First-principles data

compound & symmetry & system & method & remark & result \\
\hline
Mo7SeBr16Cl8 & No. 8 & - & r2SCAN+U+rVV10 & - & formation energy -0.87 eV/atom \\
AgMg2AlSe4(102) surface & No. 121 & - & r2SCAN meta-GGA & - & surface energy 0.51 J/m2 \\
HoAgTe2 & P-421m & - & HSE06 hybrid DFT & 4f levels left out & calculated least direct gap 1.49 eV; calculated band gap with spin-orbit coupling 1.37 eV \\
Sc2Se & Pnma & - & r2SCAN meta-GGA & - & volume 20.5 Å³/atom \\
Zr4PtGa(210) surface & No. 124 & - & r2SCAN meta-GGA & perhaps lowered by a distortion & surface energy 1.92 J/m2 \\
Hf3MnFe8 & No. 160 & - & r2SCAN meta-GGA & - & density 10.24 g/cm³; energy above competing phases -14 meV/atom; cohesive energy 5.18 eV/atom; states at Fermi level 0.37 per eV per atom \\
Na2ZnSiO4 & No. 7 & - & an optimally tuned hybrid (PBE-based, with a spin-orbit correction) & - & calculated excess of the least direct gap over the band gap, by the optimally tuned hybrid 0.20 eV \\
LiRh & No. 221 & - & r2SCAN meta-GGA & the magnetic order is undecided & largest atomic moment 0.37 μB; magnetisation 0.18 T; size of the spin polarisation at Fermi level 35 %; lead of parallel spins over the best other order 3 meV per magnetic atom \\
PdRh2Te6 & C2/m & - & r2SCAN meta-GGA & - & net magnetic moment 0.00 μB/atom \\
Ba2HfO4 & I4/mmm & no spin & r2SCAN meta-GGA & - & formation energy -3.42 eV/atom \\
Sr4Ti5Si4O22 & C2/m & - & r2SCAN meta-GGA & - & bulk modulus 141 GPa \\
MnFeGa & Pnma & (113) surface & r2SCAN meta-GGA & - & work function 4.32 eV \\
Cs3GeSe3(111) surface & No. 15 & - & r2SCAN+rVV10 & - & surface energy 0.30 J/m2 \\
RbSbSe2 & No. 15 & - & r2SCANh & - & calculated band gap 2.18 eV \\
zircon-type ScVO4 & - & - & HSE06 hybrid DFT & - & least vertical distance from the electrons' band to the next, near its edge, in HSE06, up to 5 eV 0.85 eV \\
Ag3SbSe2S2 & No. 5 & H_i defect & r2SCAN+rVV10, against HSE06's band edges & - & defect's deepest level, from the nearer band edge 0.38 eV; defect's donor level, below the conduction-band bottom 0.38 eV; defect's acceptor level, above the valence-band top 0.70 eV; formation energy of interstitial H⁺ at the valence-band top 0.49 eV \\